Calculated properties

Calculations on BaPdS<sub>2</sub> (#63) with r2SCANh yield a magnetic moment of 0.00 μB per atom.